Crystal; Space group; Method; Result; lab value
KI; Fm-3m; PBE; incompressibility 11 GPa; bulk modulus 12.15 GPa (295 K, adiabatic)
TiCu; P3m1; PET-OMAD-S (machine-learned potential); "C11 85.92 GPa; C12 132.8 GPa; C13 107.8 GPa; C33 202.4 GPa; C44 37.72 GPa"; -